Calculated properties

## non-crystalline InGaZnO4, O atom (bonded to 2 In and 2 Zn at 1.92 to 2.17 Å), defect-free, quenched sample 4
r²SCAN results
remark: such values missed their lab check; a learned potential made the glass
quadrupole coupling C_Q of ¹⁷O: 0.84 MHz
field-gradient asymmetry η: 0.63